Calculated properties

When the InPS2Se2 (100) surface (#5) (t_film = 11.8 Å) is calculated with LDA (remark: doubtful: it includes the strain energy of another functional's geometry), the surface energy is 0.39 J/m2.
When a 2D sheet of NiBi2F8 (#12) (2 ML) is calculated with HSE06 (remark: not the ground state), the CBM depth below vacuum is 3.79 eV.
We ran PET-OMat-S (machine-learned potential) on the (100) surface of PtNi8 (I4/mmm) (3.7 Å film) and found that its surface energy is 2.25 J/m2.
We ran r2SCAN+rVV10 on an I substitutional on S (I_S) (next to 3 Cd and 1 Mn) in Cd4MnS5 (#82) (1-in-15 replacement) (remark: doubtful: the moment doesn't fit the electron count, so bands are partly filled on this k-mesh) and found that its calculated maximum gap around the Fermi energy is 1.104 eV and its calculated HOMO-LUMO gap is 0.000 eV.
We ran r2SCAN on the (100) surface of MgSnP (P4/nmm) (13.1 Å film) (remark: doubtful) and found that its N(E) within ~0.2 eV of E_F is 0.267 states/eV per atom.
We ran PET-OMat-S (machine-learned potential) on CoCu2Al3 (P3m1) and found that its formation energy is -0.14 eV/atom.
When the TiNiGa (10-10) surface (#189) (t_film = 11.6 Å) is calculated with SevenNet-0 (machine-learned potential), the surface energy is 1.73 J/m2.
When the NbCo3Al2 (101) surface (#123) (t_film = 10.6 Å) is calculated with HSE06, the calculated electronic band gap is 0.00 eV.
We ran PBEsol on a neutral Co monovacancy (V_Co) (site 2 of 5) in Mn2FeCo5B4 (#8) (36-site supercell, all Δμ = 0 relative to the elemental phases) and found that its formation energy E_f is 1.97 eV.
When HfMnAu4 (#123) is calculated with HSE06, the calculated electronic band gap is 0.00 eV.
We ran PBEsol+D3(BJ) on the (001) face of SrSeO4 (strontium selenate) (#14) (t_film = 6.9 Å) (remark: doubtful: it includes the strain energy of another functional's geometry) and found that its surface energy is 0.55 J/m2.
When a 2D sheet of Li2PtBr6 (#162) (layer number N = 1) is calculated with rVV10, the ionization potential is 7.18 eV.
When a 2D sheet of V2CS2 (#164) (layer number N = 1) is calculated with LDA, the cleaving energy is 0.28 J/m2.
We ran PBEsol on the (100) surface of K2HOBr (P21/m) (19.0 Å film) and found that its surface energy is 0.19 J/m2.
When HfTi2In (#123) is calculated with PBEsol, the N(E) within ~0.4 eV of E_F is 1.153 states/eV per atom.
When Pt3In2 (P63/mmc) is calculated with vdW-DF-cx (remark: doubtful), the N(E) within ~0.4 eV of E_F is 0.228 states/eV per atom.